Simulation summary

G0W0 from r2SCAN (with r2SCAN's spin-orbit coupling added) predicts that BiBaNaF6 (P3, #143) has a calculated direct bandgap E_g,dir (G0W0 with SOC) of 7.69 eV and a calculated ΔE_g (direct minus fundamental, SOC-corrected G0W0) of 0.35 eV.

r²SCAN predicts that matlockite-type bismuth(III) oxyiodide has an ion-clamped dielectric constant of 6.86.